Computed values

* anatase cell of 8 TiO2 units in which zinc replaces 2 of the titanium atoms and 2 oxygen atoms are missing, lowest arrangement found, stress-free, space group P21, the ideal anatase cell's axes a ≤ b, single domain at 0 K and fixed strain: DFT-PBEsol (remark: the same calculation in r2SCAN+rVV10 missed its lab check; the anatase cell is probably only metastable; the anatase cell is partly reconstructed) smallest principal component of the static permittivity tensor 15.3, second-largest principal static dielectric constant 20.7, largest principal component of the total (electronic + ionic) static dielectric tensor 25.9
* gas-phase ion-pair formation e⁻ + InH2(SiMe3) → InH2⁻ + SiMe3⁺ + e⁻: ωB97M-V//ωB97X-D3(BJ) (remark: not checked against measurements) 0 K thermochemical threshold energy 7.42 eV
* SiOₓ glass (x = 1.5, simulated as Si44O66), one H2O molecule, at one cell's lowest site, centred 2.69 Å from the nearest atom of the undisturbed glass, closest contact H to O 1.88 Å, at rest: r2SCAN+rVV10 (remark: the glass is a bond-switching model) highest harmonic frequency from the guest-only partial Hessian 3810 cm⁻¹, 2nd highest guest harmonic frequency in the frozen-host approximation 3630 cm⁻¹, harmonic vibrational frequency of the guest's 3rd highest mode with the glass atoms frozen 1550 cm⁻¹, 4th highest harmonic frequency from the guest-only partial Hessian 580 cm⁻¹, 5th highest harmonic frequency from the guest-only partial Hessian 390 cm⁻¹, 6th highest harmonic frequency from the guest-only partial Hessian 350 cm⁻¹
* rearranged configuration of a-Si3N4 with surface NH2 and NH after F-for-NH2 substitution at 3.4 nm⁻², reaction NH2(surface) + HF(g) → F(surface) + NH3(g), 1.16 nm² cell: RPBE//r2SCAN+rVV10 (remark: not checked against measurements; its edge-sharing tetrahedra may be unusually reactive; one patch of a glass that a learned potential made) mean differential reaction energy over the range from zero to this coverage -0.96 eV, avg. reaction energy, initial coverage 2.6 nm⁻², final coverage as stated -0.64 eV
* amorphous oxide with a metal composition of In:Ga:Zn = 2:1:1, O atom (bonded to 1 In and 2 Zn at 1.87 to 2.05 Å), defect-free, quenched sample 6: LAK on r2SCAN geometries (remark: such values missed their lab check; a learned potential made the glass) ¹⁷O quadrupolar coupling constant C_Q 4.53 MHz
* H-covered Si(001)-2×1, strained by −3.0% in its plane, reaction Ge (second layer) + Si (top layer) → Ge (top layer) + Si (second layer) (direct exchange between the top two layers; the two bonded atoms swap places directly, with no adatom or vacancy to help), 2.22 nm² cell: HSE06-D3(BJ)//r2SCAN+rVV10 with a ωB97M-V cluster correction (remark: not checked against measurements) ΔE‡ 3.59 eV, barrier for the reverse reaction 3.47 eV
* NiO [R-3m]: rev-vdW-DF2 (remark: open d shells are described poorly without a U) closest Ni–Ni separation 2.936 angstrom, minimum Ni-O distance 2.082 angstrom, closest O–O separation 2.936 angstrom
* pristine molybdenum (110) substrate, As atom (bonded to 3 H, and to Mo of the surface) of intact adsorbed AsH3, coverage 0.89 per nm²: r2SCAN on r2SCAN+rVV10 geometries (remark: at best metastable, as a reacted form is lower) atoms-in-molecules (AIM) charge on As in the ground state 0.63 e, As Bader charge (core-hole state, incl. hole charge) 0.34 e, number of electrons gained by the adsorbate on core-hole formation from Bader analysis, which overestimates the charge transfer 0.74
* gas-phase dissociative electron attachment e⁻ + TaCl4(OSiMe3) → TaCl3(OSiMe3)⁻ + Cl: B2GP-PLYP-D3(BJ)//ωB97X-D3(BJ) (remark: not checked against measurements) 0 K thermochemical threshold energy 2.53 eV
* V/1H-NbS2 monolayer with one upper-face S monovacancy (one V atom, no substrate): r2SCAN+rVV10 on rev-vdW-DF2 geometries (remark: this method missed its lab check; noisy, as this method makes the sheet falsely magnetic) E_sheet + E_free atom − E_sheet+atom at the most stable site 4.73 eV, transition-state energy for penetration relative to the free atom -2.67 eV, energy at the most stable site relative to an adatom on the pristine sheet 0.15 eV, E_TS for penetration vs. adatom on the pristine sheet 2.20 eV
* gaseous GeMe2F, name: fluorodimethylgermanium: CCSD(T)//ωB97X-D3(BJ) (remark: not checked against measurements) IP_vert 8.18 eV, first adiabatic ionization energy 7.04 eV, EA_v 1.10 eV, adiabatic EA 1.78 eV, anion VDE 2.33 eV
* ZrCl4 adsorbed on H-terminated Si(100)-(2×1) with one H per dimer atom, coverage 0.85 per nm², intact: rev-vdW-DF2//r2SCAN+rVV10 (remark: not checked against measurements) adsorption energy (negative if bound) -0.44 eV
* diamond (C), Na_i diffusion, path: the lowest for long-range travel, charge +1: DFT-r2SCAN (remark: this method missed its lab check) migration volume ΔV_m = ∂E_m/∂P 1.0 Å³, dE_m/dε for in-plane biaxial strain, (001) plane (ε > 0 in tension) -51 meV/%, lower limit over orientations of the slope of hopping barrier versus tensile strain, uniaxial loading along [110] -184 meV/%, (∂E_m/∂ε)_max over orientations, uniaxial stress along [110], tension positive 133 meV/%
* Cl at the Σ3(111)[1-10] coherent twin boundary in fcc Ir, substituting for Ir, 1.3 solute atoms per nm²: DFT-r2SCAN shortest Cl–Ir interatomic distance 2.33 angstrom, Bader charge of the Cl solute -0.33 e, expansion normal to the boundary relative to the clean boundary 0.03 angstrom
* dissociation of adsorbed AlClI3 into adsorbed AlI3 and Cl on the Al/Rh-terminated RhAl(110) surface: RPBE//rev-vdW-DF2 (remark: this method puts whole depositions too far uphill) ΔE_rxn (species adsorbed separately) -0.19 eV
* organosilicate glass (SiCOH) with one methyl group to three Si (modelled as Si30C10O55H30), reaction Si-O + HF → Si-F + H-O of one molecule with one Si-O bond, at one 1.61 Å bond picked as typical, with the attacked Si bonded to 4 O, and the leaving O to 2 Si at an angle of 132° to the bond: r2SCAN on r2SCAN+rVV10 geometries (remark: barely checked against measurements; the glass is a bond-switching model; probably about 0.2 eV too low, to judge by coupled cluster on molecules; the highest of 2 saddles) transition-state energy relative to the gas-phase molecule and pristine glass 1.07 eV, ΔE‡ relative to the molecule's lowest minimum beside the bond 1.41 eV
* polar orthorhombic (Pca21) ZrO2 with Ge on 6.25% of the cation sites, stress-free, one quasi-random Zr30Ge2O64 cell, single domain, axis 1 the long one and 3 along the polarization as counted from fluorite: DFT-r2SCAN (remark: not checked against measurements) elastic modulus C44 76 GPa, elastic modulus C55 52 GPa, elastic modulus C66 92 GPa
* neutral complex [MoO2(C3H3O4)(OH)(H2O)] in water, distorted octahedral, singlet, ligand bound by 2 carboxyl O, protonated at carboxyl O; ligand, in any protonation state: malonate: B3LYP-D4/C-PCM with no outer waters O–H bond length of the H with the most positive partial charge 0.978 angstrom, ZPE correction 292.7 kJ mol⁻¹, co-ordination number of the molybdenum centre 6
* third transition state in the aqueous cleavage of the Si-Si bond of Si(OSiH3)3-SiH3 (a cluster model of silicon under its native oxide) by OH⁻, 3 further explicit waters, etchant at 1 mol/L, associative path; at this point: H transfer: ωB97M-V/SMD//B3LYP-D4 partial charge on the central Si from IAO population analysis 1.92 e, net atomic charge of the leaving Si from IAO population analysis -0.12 e
* Al2O3 on Al0.25Ga0.75N(0001), O atom (bonded to 3 Ga at 1.92 to 2.23 Å and 1 Al at 1.94 Å; 0.1 Å from the defect's centre; 1.4 Å into the Al0.25Ga0.75N from the interface at the Ga face (0001) of Al0.25Ga0.75N) at an N vacancy (charge +3; 1.5 Å into the Al0.25Ga0.75N from the interface at the Ga face (0001) of Al0.25Ga0.75N) in a stack: PBEsol ΔSCF on HSE06 geometries (remark: atoms' shifts narrowly missed their lab check; one small model of the interface; the glass has partly ordered; includes a wider rearrangement of the stack; atoms move off their sites; not converged with the cell's size) defect-induced shift in the O 1s binding energy of the same atom 1.72 eV, initial-state contribution to the O 1s core-level shift relative to the same atom without the defect 2.50 eV
* MgO [Fm-3m], N on O's site next to a vacancy of Mg, in its lowest form at each charge: DFT-HSE06 (remark: not checked against measurements) relaxation volume ΔV_rel of the +1 charge state, Fermi energy at the valence band edge 7.9 Å³, relaxation volume for q = +1, E_F at the CBM 18.2 Å³
* [MnF5]²⁻(aq), square pyramidal, quintet: ωB97M-V/SMD//B3LYP-D4 with no outer waters lowest Mn–F Wiberg bond index 0.28, Mn–F Wiberg bond index (highest value) 0.43
* HfO2 (Pbcn, SG 60) with titanium at 6.25% of cation sites, clamped to the polar phase's (111) plane at +2% biaxial strain, in its own lowest orientation, one quasi-random Hf30Ti2O64 cell: HSE06 on r2SCAN+rVV10 geometries (remark: not checked against measurements) shift of the highest occupied level from its position in the polar Pca2_1 film, using anion alignment -0.24 eV, CBM relative to the polar Pca21 film's CBM, anion-aligned 0.29 eV
* the gas-phase dissociative electron attachment e⁻ + SiCl2(NH2)2 → SiCl2(NH2) + NH2⁻: ωB97M-V//ωB97X-D3(BJ) (remark: not checked against measurements) 0 K thermochemical threshold energy 4.15 eV